First-principles data

When VPtTe4 [P2/m] is calculated with vdW-DF-cx, the magnetic moment is 0.26 μB/atom. When Ga3P2As [Cm] is calculated with DFT (PBEsol), the hole mass (harmonic mean over directions) is 0.212 m_e.